First-principles data

* orthorhombic Hf<sub>2</sub>Sn in Cmmm, no. 65, +2% biaxial strain in (100), no Poisson relaxation: HSE06 (remark: without LO-TO splitting) highest phonon wavenumber at q = 0 (without LO–TO splitting) 165 1/cm
* KTlAgTaSe4 in I222: PET-OMAD-S+D3(BJ) (machine-learned potential) (remark: without LO-TO splitting) highest phonon wavenumber at q = 0 (without LO–TO splitting) 267 1/cm